First-principles data

At the PBEsol+DMFT level, Y2FeAg [#123] shows a theoretical band gap Eg of 0.00 eV.